## orthorhombic dicalcium silicide, Co_Ca center (4-fold site), 1 of 16 replaced
r2SCAN results
remark: doubtful: it includes the strain energy of another functional's geometry
energy of substitution: 2.21 eV

## zinc-blende GaAs in F-43m, neutral Ga-on-As antisite, 32-atom cell
r2SCAN results
remark: doubtful: the moment doesn't fit the electron count, so bands are partly filled on this k-mesh
total magnetization of the cell: 0.889 Bohr magnetons
highest spin magnetic moment among all atomic sites: 0.106 Bohr magnetons

## Li2Pt3SN8 in R-3m, No. 166
PBE results
calculated electronic band gap: 0.00 eV

## kesterite Ag2ZnSiSe4
PBE results
electron band mass: 0.10 m0

## rutile iridium dioxide, (100) face, film thickness 9.0 Å
PBEsol results
D(E) averaged from about 0.2 eV below to about 0.2 eV above E_F: 0.712 states/eV per atom

## TaWC in P3m1, No. 156
PBEsol results
D(E) averaged from about 0.4 eV below to about 0.4 eV above E_F: 0.349 states/eV per atom

## ordered Ge1.5Si1.5N4 in Pm, No. 6, neutral V_Ge center (site 1 of 3), 28 atoms per supercell, pure elements as reference
PBE+D3(BJ) results
remark: doubtful: it includes the strain energy of another functional's geometry
defect formation enthalpy ΔH_f: 8.68 eV

## GeSb2Te4 (GST124), 2D sheet
PBEsol results
calculated largest eigenvalue gap in the neighborhood of the Fermi level: 0.330 eV
calculated electronic gap between occupied and empty levels: 0.330 eV

## ordered Mg0.5Cd0.5Te in P3m1, No. 156, (11-20) face, film thickness 6.9 Å
PBEsol results
specific surface energy: 0.31 J/m²

## ZrSSe, 2D sheet
HSEsol results
calculated largest eigenvalue gap in the neighborhood of the Fermi level: 1.328 eV
calculated electronic gap between occupied and empty levels: 1.328 eV

## ZrTa3C4 in Pm-3m, No. 221
PBE results
remark: doubtful: it includes the strain energy of another functional's geometry
mixing energy relative to TaC and ZrC in the Fm-3m structure: -6.227 meV/atom

## MgPd3N3F3 in Pm, No. 6
PBE results
V/N: 13.7 A^3/atom